Relaxed structures from a DFT study of Ru on Si's site at the 90° Shockley partial in Si (Fd-3m)

They can include metastable forms and reference structures, such as a clean host or a free molecule. Learned potentials proposed many of the starting structures, and made any amorphous part.

The defect in the dipole's cell (RuSi575, charge +2), relaxed in r2SCAN:
576
Lattice="18.8602 -18.9094 0.0129 21.0645 18.9094 -0.0214 0 0 15.3992" pbc="T T T"
Si 19.623 -16.15 0.015
Si 21.818 -15.35 0.018
Si 15.041 -13.017 0.01
Si 21.727 -12.989 0.013
Si 17.267 -12.216 0.013
Si 23.915 -12.16 0.012
Si 10.541 -9.881 0.015
Si 17.25 -9.846 0.012
Si 23.897 -9.813 0.009
Si 19.478 -9.058 0.01
Si 19.521 -6.693 0.012
Si 26.136 -6.685 0.001
Si 8.261 -5.888 0.011
Si 15.067 -5.904 0.007
Si 21.751 -5.9 0.008
Si 28.349 -5.92 0.018
Si 28.402 -3.572 0.035
Si 15.172 -3.536 0.007
Si 21.869 -3.54 0.011
Si 3.678 -2.76 0.018
Si 17.447 -2.761 0.008
Si 24.106 -2.746 0
Si 30.574 -2.728 -0.005
Si 17.751 -0.41 0.018
Si 1.066 0.394 0.021
Si 19.992 0.394 0.002
Si 20.263 2.746 0.011
Si 26.989 2.717 0.004
Si 33.95 2.679 -0.008
Si 7.332 2.788 0.003
Si 13.742 2.889 0.018
Si 29.303 3.375 0.023
Si 22.51 3.542 0.012
Si 36.175 3.524 -0.005
Si 15.952 3.598 0.009
Si 29.357 5.793 0.01
Si 16.014 5.935 0.008
Si 22.619 5.903 0.009
Si 31.592 6.622 -0.004
Si 18.225 6.704 0.003
Si 24.861 6.679 0.012
Si 24.893 9.046 0.006
Si 18.248 9.053 0.001
Si 13.846 9.821 0.019
Si 20.456 9.845 -0.002
Si 27.13 9.823 0.013
Si 13.824 12.154 0.042
Si 20.421 12.204 -0.008
Si 27.105 12.2 0.001
Si 22.632 12.993 -0.007
Si 22.53 15.354 -0.012
Si 3.333 -0.4 0.078
Si 7.624 0.424 0.074
Si 13.352 0.606 0.267
Si 31.327 -0.532 0.755
Si 11.135 0.611 1.258
Si 11.721 -3.431 1.808
Si 33.466 -0.615 1.752
Si 10.573 2.862 1.761
Si 16.292 -16.15 1.929
Si 18.502 -15.352 1.938
Si 18.404 -12.991 1.935
Si 25.016 -12.957 1.923
Si 13.884 -12.26 1.937
Si 20.616 -12.202 1.935
Si 13.886 -9.867 1.929
Si 20.59 -9.841 1.933
Si 27.185 -9.812 1.905
Si 16.126 -9.067 1.939
Si 29.406 -9.087 1.921
Si 9.429 -9.049 1.941
Si 22.801 -9.041 1.934
Si 29.403 -6.765 1.927
Si 16.167 -6.689 1.942
Si 22.837 -6.687 1.934
Si 9.435 -6.643 1.931
Si 18.415 -5.91 1.938
Si 25.054 -5.902 1.925
Si 11.687 -5.831 1.87
Si 4.832 -3.537 1.946
Si 18.528 -3.544 1.944
Si 25.151 -3.548 1.932
Si 33.776 -2.915 1.923
Si 20.781 -2.752 1.934
Si 14.06 -2.706 1.912
Si 21.05 -0.398 1.932
Si 27.62 -0.414 1.918
Si 23.314 0.398 1.898
Si 37.656 0.395 1.873
Si 16.968 2.748 1.939
Si 23.61 2.748 1.937
Si 4.065 2.76 1.933
Si 32.713 3.379 1.927
Si 19.193 3.539 1.938
Si 25.891 3.506 1.944
Si 6.221 3.607 1.905
Si 12.708 3.725 1.922
Si 32.709 5.794 1.921
Si 19.299 5.897 1.931
Si 25.98 5.878 1.935
Si 12.73 6.033 1.93
Si 14.947 6.732 1.932
Si 21.521 6.693 1.932
Si 8.338 6.771 1.861
Si 28.267 9.017 1.933
Si 14.952 9.061 1.936
Si 21.557 9.056 1.927
Si 17.152 9.844 1.923
Si 23.781 9.844 1.927
Si 17.115 12.19 1.914
Si 23.756 12.211 1.922
Si 19.309 12.989 1.915
Si 25.981 13.005 1.925
Si 19.201 15.344 1.902
Si 21.391 16.145 1.907
Si 21.043 18.502 1.903
Si 31.576 -5.94 1.965
Si 31.558 -3.583 1.989
Si 27.368 -2.772 1.958
Si 7.058 -2.709 1.956
Si 14.534 -0.378 2.014
Si 4.467 0.411 1.998
Si 16.755 0.393 1.967
Si 30.363 2.665 2.026
Si 28.248 6.611 1.952
Si 6.781 -0.344 2.107
Si 29.817 0.363 2.32
Si 11.234 -0.346 3.467
Si 34.327 0.366 3.726
Si 9.463 3.681 3.696
Si 26.086 -9.067 3.838
Si 12.773 -9.034 3.847
Si 12.793 -6.634 3.826
Si 28.309 -6.032 3.848
Si 10.661 -2.653 3.756
Si 24.314 -0.399 3.847
Si 36.604 -0.411 3.798
Si 1.074 0.401 3.834
Si 26.534 0.375 3.819
Si 33.98 2.72 3.828
Si 13.682 2.778 3.83
Si 36.205 3.539 3.833
Si 9.442 6.007 3.764
Si 11.638 6.772 3.849
Si 18.239 9.034 3.844
Si 13.847 9.838 3.849
Si 20.447 9.835 3.849
Si 20.414 12.195 3.841
Si 27.148 12.249 3.845
Si 22.622 12.985 3.843
Si 22.514 15.345 3.834
Si 18.114 16.145 3.832
Si 19.626 -16.146 3.864
Si 21.82 -15.347 3.868
Si 15.057 -13.005 3.857
Si 21.72 -12.992 3.861
Si 17.28 -12.212 3.861
Si 23.917 -12.196 3.857
Si 10.545 -9.872 3.863
Si 17.258 -9.846 3.859
Si 23.885 -9.849 3.856
Si 19.483 -9.06 3.859
Si 19.523 -6.697 3.86
Si 26.094 -6.738 3.851
Si 15.056 -5.874 3.865
Si 21.748 -5.903 3.858
Si 8.323 -5.807 3.864
Si 28.337 -3.724 3.86
Si 34.827 -3.628 3.876
Si 15.134 -3.496 3.874
Si 21.859 -3.545 3.859
Si 8.31 -3.391 3.855
Si 3.655 -2.767 3.86
Si 24.085 -2.754 3.854
Si 17.429 -2.747 3.871
Si 3.313 -0.407 3.863
Si 17.732 -0.396 3.933
Si 13.434 0.42 3.908
Si 20.001 0.394 3.891
Si 20.27 2.748 3.866
Si 26.983 2.708 3.893
Si 7.286 2.891 3.857
Si 15.901 3.543 3.858
Si 22.516 3.541 3.861
Si 29.351 5.826 3.915
Si 15.993 5.895 3.854
Si 22.627 5.907 3.856
Si 31.603 6.634 3.854
Si 18.208 6.681 3.852
Si 24.871 6.69 3.856
Si 11.634 9.092 3.852
Si 24.909 9.065 3.851
Si 27.151 9.855 3.852
Si 13.828 12.172 3.859
Si 16.026 12.944 3.854
Si 30.472 -2.853 3.973
Si 29.316 3.43 3.98
Si 7.69 0.6 4.125
Si 29.914 -0.618 4.521
Si 9.898 0.601 5.124
Si 27.719 -0.604 5.568
Si 10.438 2.847 5.628
Si 11.713 -3.437 5.742
Si 33.445 -0.428 5.714
Si 37.714 0.405 5.719
Si 8.349 6.746 5.714
Si 16.289 -16.149 5.787
Si 18.5 -15.356 5.792
Si 18.402 -12.994 5.79
Si 25.011 -12.946 5.797
Si 13.935 -12.205 5.784
Si 20.613 -12.208 5.789
Si 13.912 -9.829 5.772
Si 20.583 -9.849 5.788
Si 27.189 -9.829 5.759
Si 22.792 -9.058 5.781
Si 29.397 -9.065 5.788
Si 9.429 -9.047 5.79
Si 16.147 -9.048 5.783
Si 16.183 -6.68 5.782
Si 22.82 -6.708 5.785
Si 29.398 -6.743 5.793
Si 9.435 -6.647 5.787
Si 31.606 -6.005 5.81
Si 18.428 -5.906 5.785
Si 25.031 -5.939 5.777
Si 11.683 -5.834 5.765
Si 31.588 -3.684 5.836
Si 4.812 -3.551 5.78
Si 25.101 -3.601 5.783
Si 18.543 -3.545 5.787
Si 27.311 -2.889 5.77
Si 33.714 -2.795 5.767
Si 7.025 -2.71 5.772
Si 14.024 -2.7 5.822
Si 20.795 -2.75 5.789
Si 21.087 -0.399 5.808
Si 4.293 0.402 5.825
Si 23.329 0.404 5.799
Si 16.954 2.744 5.789
Si 4.061 2.77 5.784
Si 23.604 2.757 5.794
Si 19.187 3.533 5.786
Si 25.874 3.531 5.796
Si 32.856 3.517 5.787
Si 6.225 3.625 5.801
Si 12.652 3.58 5.755
Si 12.696 5.926 5.761
Si 19.295 5.896 5.781
Si 25.972 5.898 5.789
Si 32.779 5.888 5.776
Si 14.911 6.691 5.769
Si 21.522 6.686 5.781
Si 28.225 6.673 5.807
Si 14.934 9.033 5.768
Si 21.555 9.051 5.775
Si 28.257 9.055 5.786
Si 17.146 9.805 5.77
Si 23.78 9.836 5.776
Si 17.127 12.146 5.763
Si 23.749 12.204 5.769
Si 19.311 12.983 5.764
Si 25.973 12.991 5.769
Si 19.221 15.343 5.756
Si 21.41 16.146 5.763
Si 21.105 18.511 5.751
Si 6.509 -0.376 5.886
Si 16.602 0.4 5.859
Si 30.633 2.691 5.882
Si 14.275 -0.339 5.954
Si 31.267 0.386 6.11
Si 9.806 -0.378 7.311
Si 10.409 -2.685 7.598
Si 26.817 0.342 7.598
Si 34.518 0.377 7.618
Si 9.457 3.671 7.588
Si 9.433 5.995 7.642
Si 19.621 -16.15 7.724
Si 21.816 -15.352 7.723
Si 15.061 -12.994 7.716
Si 21.724 -12.991 7.716
Si 17.283 -12.203 7.718
Si 23.913 -12.164 7.714
Si 10.548 -9.861 7.717
Si 17.258 -9.835 7.715
Si 23.893 -9.819 7.71
Si 12.784 -9.052 7.7
Si 19.485 -9.052 7.713
Si 26.102 -9.038 7.685
Si 12.816 -6.667 7.678
Si 19.525 -6.687 7.716
Si 26.129 -6.697 7.701
Si 8.261 -5.886 7.711
Si 15.073 -5.897 7.709
Si 21.754 -5.897 7.713
Si 28.343 -5.935 7.717
Si 28.393 -3.592 7.724
Si 34.826 -3.641 7.658
Si 8.183 -3.512 7.699
Si 15.176 -3.531 7.71
Si 21.872 -3.535 7.719
Si 3.676 -2.759 7.723
Si 17.453 -2.758 7.713
Si 24.11 -2.745 7.711
Si 17.764 -0.408 7.729
Si 24.491 -0.403 7.673
Si 36.721 -0.41 7.663
Si 20.012 0.392 7.722
Si 20.266 2.747 7.715
Si 27.031 2.707 7.684
Si 34.006 2.711 7.716
Si 7.329 2.788 7.702
Si 13.74 2.889 7.717
Si 22.512 3.54 7.718
Si 29.334 3.452 7.737
Si 36.216 3.549 7.706
Si 15.949 3.602 7.706
Si 29.359 5.844 7.715
Si 16.011 5.939 7.701
Si 22.62 5.902 7.711
Si 31.607 6.65 7.7
Si 11.639 6.739 7.682
Si 18.223 6.705 7.705
Si 24.862 6.679 7.714
Si 24.893 9.048 7.706
Si 11.637 9.063 7.687
Si 18.247 9.054 7.703
Si 13.855 9.799 7.698
Si 20.455 9.847 7.699
Si 27.128 9.829 7.715
Si 13.844 12.123 7.707
Si 20.42 12.206 7.695
Si 27.103 12.205 7.701
Si 16.03 12.932 7.674
Si 22.63 12.995 7.697
Si 22.528 15.357 7.696
Si 18.116 16.134 7.675
Si 30.608 -2.874 7.793
Si 3.327 -0.401 7.792
Si 1.056 0.393 7.75
Si 7.619 0.424 7.773
Si 13.35 0.606 7.966
Si 31.182 -0.635 8.245
Si 11.132 0.61 8.956
Si 33.328 -0.621 9.36
Si 11.721 -3.429 9.509
Si 10.572 2.861 9.46
Si 18.501 -15.354 9.65
Si 18.403 -12.993 9.643
Si 25.015 -12.959 9.625
Si 13.888 -12.255 9.64
Si 20.616 -12.202 9.64
Si 13.89 -9.862 9.632
Si 20.592 -9.84 9.637
Si 27.182 -9.819 9.608
Si 16.129 -9.064 9.642
Si 29.399 -9.091 9.626
Si 9.429 -9.045 9.645
Si 22.803 -9.039 9.636
Si 29.4 -6.769 9.632
Si 16.171 -6.686 9.645
Si 22.844 -6.684 9.638
Si 9.435 -6.64 9.632
Si 18.419 -5.906 9.642
Si 25.062 -5.899 9.629
Si 11.688 -5.828 9.572
Si 18.536 -3.54 9.65
Si 25.168 -3.544 9.639
Si 33.774 -2.907 9.596
Si 14.06 -2.705 9.612
Si 20.792 -2.748 9.643
Si 21.103 -0.397 9.646
Si 23.396 0.388 9.621
Si 23.632 2.744 9.632
Si 4.065 2.759 9.636
Si 16.966 2.754 9.638
Si 32.727 3.394 9.632
Si 19.192 3.541 9.638
Si 25.915 3.494 9.63
Si 6.22 3.605 9.607
Si 12.707 3.725 9.621
Si 32.715 5.806 9.622
Si 19.297 5.898 9.632
Si 25.989 5.871 9.629
Si 12.729 6.032 9.629
Si 14.947 6.729 9.629
Si 21.52 6.694 9.632
Si 8.336 6.766 9.563
Si 28.266 9.028 9.637
Si 14.953 9.055 9.632
Si 21.556 9.057 9.627
Si 17.151 9.845 9.626
Si 23.78 9.844 9.628
Si 17.112 12.192 9.624
Si 23.755 12.211 9.624
Si 19.306 12.989 9.62
Si 25.98 13.005 9.628
Si 19.196 15.344 9.615
Si 21.387 16.144 9.62
Si 21.03 18.5 9.647
Si 16.291 -16.155 9.653
Si 31.616 -6.077 9.665
Si 31.634 -3.773 9.665
Si 4.831 -3.537 9.65
Si 27.391 -2.771 9.657
Si 7.057 -2.71 9.658
Si 14.533 -0.376 9.714
Si 27.68 -0.422 9.657
Si 4.47 0.411 9.704
Si 16.752 0.397 9.667
Si 37.633 0.389 9.654
Si 30.384 2.691 9.723
Si 28.248 6.629 9.659
Si 6.783 -0.344 9.809
Si 29.913 0.368 9.876
Si 11.233 -0.346 11.165
Si 9.464 3.678 11.396
Si 12.769 -9.039 11.549
Si 26.099 -9.049 11.54
Si 12.792 -6.638 11.528
Si 10.66 -2.653 11.456
Si 36.444 -0.433 11.53
Si 34.05 0.282 11.487
Si 13.681 2.778 11.529
Si 36.16 3.504 11.543
Si 9.442 6.003 11.465
Si 24.875 6.684 11.549
Si 18.236 9.035 11.547
Si 24.911 9.061 11.548
Si 20.411 12.194 11.544
Si 27.148 12.248 11.547
Si 22.621 12.983 11.546
Si 22.512 15.342 11.54
Si 18.086 16.146 11.54
Si 19.63 -16.146 11.571
Si 21.823 -15.343 11.572
Si 15.033 -13.033 11.563
Si 21.725 -12.987 11.564
Si 17.262 -12.228 11.565
Si 23.922 -12.187 11.559
Si 10.543 -9.879 11.565
Si 17.251 -9.857 11.562
Si 23.895 -9.836 11.558
Si 19.48 -9.063 11.561
Si 19.528 -6.698 11.562
Si 26.12 -6.711 11.554
Si 28.335 -5.981 11.558
Si 15.053 -5.876 11.566
Si 21.756 -5.898 11.561
Si 8.323 -5.807 11.565
Si 28.385 -3.651 11.578
Si 34.791 -3.603 11.581
Si 15.132 -3.497 11.574
Si 21.879 -3.539 11.564
Si 8.311 -3.392 11.556
Si 30.604 -2.953 11.593
Si 3.653 -2.769 11.564
Si 17.427 -2.746 11.571
Si 24.113 -2.742 11.563
Si 3.32 -0.409 11.571
Si 17.734 -0.395 11.627
Si 24.431 -0.397 11.583
Si 1.085 0.402 11.55
Si 13.431 0.421 11.605
Si 20.008 0.393 11.582
Si 26.701 0.365 11.628
Si 20.276 2.748 11.561
Si 27.003 2.715 11.585
Si 33.922 2.667 11.551
Si 7.288 2.889 11.558
Si 15.899 3.548 11.558
Si 22.525 3.539 11.553
Si 29.353 5.811 11.608
Si 15.99 5.901 11.558
Si 22.63 5.905 11.553
Si 31.595 6.625 11.557
Si 18.206 6.682 11.553
Si 11.637 6.767 11.55
Si 11.633 9.087 11.555
Si 13.857 9.799 11.564
Si 20.445 9.835 11.55
Si 27.151 9.855 11.556
Si 13.843 12.118 11.584
Si 16.012 12.959 11.558
Si 29.318 3.413 11.705
Si 7.697 0.599 11.824
Si 30.464 -0.643 11.933
Si 9.902 0.601 12.825
Si 10.44 2.846 13.329
Si 11.711 -3.44 13.441
Si 37.66 0.387 13.395
Si 8.349 6.744 13.414
Si 21.073 18.506 13.439
Si 16.27 -16.162 13.484
Si 18.486 -15.362 13.491
Si 18.398 -12.998 13.489
Si 25.013 -12.946 13.496
Si 13.885 -12.259 13.483
Si 20.612 -12.205 13.488
Si 13.888 -9.867 13.471
Si 20.59 -9.842 13.487
Si 27.187 -9.832 13.46
Si 9.427 -9.053 13.49
Si 16.128 -9.071 13.482
Si 29.392 -9.07 13.488
Si 22.802 -9.041 13.48
Si 9.434 -6.651 13.487
Si 16.173 -6.696 13.48
Si 22.846 -6.685 13.485
Si 29.389 -6.749 13.497
Si 31.598 -6.043 13.52
Si 18.42 -5.915 13.482
Si 25.064 -5.894 13.477
Si 11.681 -5.837 13.465
Si 31.594 -3.734 13.545
Si 4.816 -3.553 13.48
Si 18.539 -3.551 13.483
Si 25.178 -3.542 13.481
Si 20.792 -2.753 13.483
Si 27.398 -2.757 13.493
Si 33.668 -2.759 13.478
Si 7.028 -2.711 13.471
Si 14.021 -2.7 13.521
Si 28.006 -0.454 13.452
Si 32.924 -0.467 13.5
Si 21.086 -0.401 13.495
Si 4.309 0.404 13.522
Si 23.329 0.403 13.481
Si 16.954 2.745 13.486
Si 4.068 2.77 13.483
Si 23.605 2.756 13.488
Si 32.709 3.389 13.486
Si 19.188 3.534 13.48
Si 25.874 3.531 13.488
Si 6.229 3.626 13.501
Si 12.654 3.579 13.455
Si 32.719 5.796 13.474
Si 12.698 5.924 13.462
Si 19.296 5.896 13.478
Si 25.971 5.896 13.485
Si 14.912 6.689 13.482
Si 21.522 6.685 13.476
Si 28.23 6.653 13.505
Si 14.934 9.03 13.493
Si 21.556 9.049 13.473
Si 28.258 9.041 13.487
Si 17.142 9.811 13.471
Si 23.781 9.832 13.474
Si 17.116 12.155 13.463
Si 23.751 12.199 13.468
Si 19.304 12.983 13.466
Si 25.974 12.99 13.47
Si 19.204 15.343 13.458
Si 21.396 16.144 13.462
Si 6.52 -0.377 13.585
Si 16.595 0.401 13.55
Si 30.489 2.365 13.565
Si 14.27 -0.339 13.65
Ru 30.407 0.036 14.07
Si 9.81 -0.378 15.013
Si 34.375 0.337 15.231
Si 10.41 -2.685 15.298
Si 36.629 -0.418 15.314
Si 26.731 0.37 15.32
Si 9.46 3.672 15.288
Si 9.434 5.996 15.342
Si 12.775 -9.065 15.396
Si 26.106 -9.029 15.383
Si 12.812 -6.677 15.375
Si 34.794 -3.631 15.357
Si 8.185 -3.514 15.399
Si 24.435 -0.403 15.375
Si 11.641 6.739 15.381
Si 11.638 9.062 15.386
Si 16.016 12.941 15.374
Si 18.091 16.136 15.373
